Simulation summary

DFT (r2SCAN) predicts that TaNbNi4Zn2 (P4/mmm) has a formation energy from the elements of -0.2 eV per atom.

hybrid DFT (HSE06) predicts that Cu₂GeO₃ (Ama2) has a formation energy from the elements of -1.0 eV per atom.

optB86b-vdW gives mitrofanovite Pt₃Te₄ a formation energy from the elements of -0.4 eV per atom.

DFT (r2SCAN) predicts that Mg₂N₃Nb (Cmcm) (no spin) has a formation energy from the elements of -1.2 eV per atom.

DFT (r2SCAN) gives Ge₃In₃Li₂ (R3̄m) a formation energy from the elements of -0.2 eV per atom.

DFT (r2SCAN) predicts that Ga2TiO5 (Pnma) has a formation energy from the elements of -2.5 eV per atom.

DFT (r2SCAN) predicts that O₂Re (Pbcn) has a formation energy from the elements of -1.6 eV per atom. Experimentally, it has a formation enthalpy of -449 kJ/mol, or -1.55 eV/atom (orthorhombic, 298 K).

r²SCAN+rVV10 gives La₃Sb₄SrTe₄ (P4mm) a formation energy from the elements of -1.4 eV per atom.